Computed values

r²SCAN+rVV10 gives the etch step (*Si)3SiCl + Br(g) → (*Si)2SiBrCl + *Si• (Br• breaking the Si-Si back bond) on Si(111), with one Cl on each top Si atom (1.15 nm² cell) a zero-point correction to the activation barrier from the adsorbed state of -0.02 eV.

r²SCAN+rVV10 gives the reaction O-B(OiPr)2* + H2O → O-B(OH)(OiPr)* + iPrOH (co-reactant's ligand exchange; following O-H* + B(OiPr)3 → O-B(OiPr)2* + iPrOH; the grafted B is bonded to one O of the surface) on SiO2(101) (α-cristobalite, 4.9 single silanols/nm²) (A_cell = 1.63 nm²) a zero-point energy correction to the activation barrier from the adsorbed state of -0.11 eV, a ΔZPE‡ relative to the separated reactants of 0.02 eV, a ZPE correction to the pre-reaction adsorption energy of 0.13 eV and a zero-point vibrational energy (ZPVE) correction to the energy of reaction, from separated reactants to separated products of 0.07 eV.

r²SCAN+rVV10 gives the etch step (*Ge)GeH2(OH) → *GeH + GeH(OH)(g) (GeH(OH) leaving) on Ge(111) surface with each topmost Ge atom bonded to one H atom (A_cell = 1.25 nm²) a zero-point correction to the activation barrier of -0.08 eV and a ΔE_ZPE to the separated products of -0.07 eV.